First-principles data

r2SCAN predicts that Sr2CN2F2 in P-3m1 has a cell volume per atom of 17 Å³/atom.
HSE06 predicts that MgSc3O in Pm-3m (remark: without LO-TO splitting) has a highest Γ-point phonon frequency of 408 1/cm.
r2SCAN+D4 gives trigonal Sr2TeI2 in P-3m1 a calculated lowest direct band-gap energy E_dir of 3.643 eV.
SCAN predicts that CrC2 in P6/mmm (remark: not the ground state) has an electronic density of states near the Fermi level (within about 0.2 eV) of 0.318 states/eV per atom, an average Fermi velocity of 4.561 10⁵ m/s, a spin polarization around the Fermi energy of -26.59 % and a largest on-site spin moment of 2.435 μB.
r2SCAN predicts that tetragonal La4Au3Zn in P4/mmm (P = 8 GPa) (remark: without LO-TO splitting) has a highest Γ-point phonon frequency of 138 1/cm.
r2SCAN gives Ca2Y2AgAuTe6 in Amm2 a calculated density of 6.194 g/cm^3, an average nearest-neighbor distance of 2.905 Å, a lattice parameter a of 11.43 Å, a cell length b of 4.303 Å, a cell length c of 14.48 Å and a mean interatomic distance between silver and its 4 nearest neighbouring atoms of 2.785 Å.
DD-PBE0 predicts that monoclinic Mg3Te2S in Cc has a calculated bandgap of 3.6 eV.
r2SCAN+rVV10 gives monoclinic Sr2SnSiO6 in P21 a calculated bandgap of 3.2 eV.
SevenNet-l3i5 (machine-learned potential) predicts that Ba2AgCuTe2F2 in P-4m2 (at 4 GPa) has a cell volume per atom of 23 Å³/atom.
HSE06 predicts that tetragonal Rh4Cu in I4/m has a cell volume per atom of 13 Å³/atom.
r2SCAN predicts that tetragonal AgZn2InSe4 in I-42m (-1.5% equibiaxial strain in (001)) (remark: without LO-TO splitting) has a highest Γ-point phonon frequency of 224 1/cm.
HSE03+SOC predicts that rhombohedral HfMn3CuZn in R3m has a calculated bandgap of 0.0 eV.
SCAN gives tetragonal TiNbCN in I-4m2 an electronic density of states near the Fermi level (within about 0.2 eV) of 0.361 states/eV per atom.
PBEsol predicts that monoclinic Rb2Li2Cd2SeS3 in C2 has a formation energy per atom of -1.1 eV atom⁻¹.
revTPSS predicts that hexagonal RbBrF2 in P63/mmc ((0001) in-plane biaxial strain of +2%, no out-of-plane cell relaxation) has a calculated bandgap of 3.2 eV.
rVV10 predicts that rhombohedral WTe3Se8 in R-3m (P = 2 GPa) (remark: without LO-TO splitting) has a highest Γ-point phonon frequency of 201 1/cm.
HSE06 predicts that HfNi4Au in F-43m has a Poisson's ratio (Voigt–Reuss–Hill average) of 0.297, a vL (polycrystal) of 5.006 km/s, a polycrystalline transverse sound velocity of 2.690 km/s and a Debye temperature derived from elastic moduli of 381.8 K.
PET-MAD-S 1.6 (machine-learned potential) gives monoclinic SrTlGaP2 in C2/m a polycrystalline transverse sound velocity of 2.562 km/s and a Debye temperature derived from elastic moduli of 287.9 K.
r2SCAN gives BaAgIn2Ge in Imm2 (on the lattice of BaMgIn2Ge) a calculated bandgap of 0.0 eV.
PBEsol+D3(BJ) predicts that monoclinic Au2HgSiS2Se2 in C2 (remark: doubtful: it includes the strain energy of another functional's geometry) has a formation energy per atom of -0.1 eV atom⁻¹.
PBEsol gives tetragonal As2CuO4 in P4/ncc (remark: not the ground state) an elastic stiffness constant C13 of 19.24 GPa, an elastic stiffness constant C33 of 167.8 GPa, an elastic stiffness constant C44 of 10.20 GPa, a largest on-site spin moment of 0.529 μB and a Poisson's ratio (Voigt–Reuss–Hill average) of 0.332.
rVV10 predicts that rhombohedral Zr3S2Se4 in R3 (P = 1.5 GPa) has a calculated lowest direct band-gap energy E_dir of 1.024 eV.
PET-OMat-S (machine-learned potential) gives Au2ZnSiTe4 in I-4 (remark: without LO-TO splitting) a highest Γ-point phonon frequency of 309 1/cm.
SCAN predicts that hexagonal Y3IrPd2Al3 in P-62m has an electronic density of states near the Fermi level (within about 0.2 eV) of 0.666 states/eV per atom.